At the r2SCAN (VASP, relaxed, arrangements: 3) level, boron moving along the Si(III)-O-Si(IV) bridge (no. 1, bridging angle 123°) at the interface between (001)-oriented silicon and SiO2 (model B, charge q = +1) shows a formation energy E_f with respect to the atom in crystalline silicon and a host of the same charge of 2.07 eV and an E_final − E_initial for the jump of -0.862 eV.